Computed values

CeGaSbO$_{6}$ (No. 163) by HSE06 -> calculated least direct gap 3.44 eV, calculated band gap with spin-orbit coupling 3.30 eV, calculated least direct gap with spin-orbit coupling 3.32 eV
RbBeBr$_{3}$ (No. 12) by r2SCAN with spin–orbit coupling -> valence spin splitting 0.00 meV, valence spin splitting coefficient α 0.00 eV Å, conduction spin splitting 0.00 meV, conduction spin splitting coefficient α 0.00 eV Å
WPd$_{2}$Pt (No. 99) by r2SCAN -> volume 15 Å³/atom
KCoUTe$_{3}$ (No. 63) by r2SCAN+rVV10 -> magnetic moment 0.0 μB/atom